Computed values

Q: What does r2SCAN give for Sc3NS2 [P-3m1, trigonal]?
A: The volume is 15.4 A^3/atom.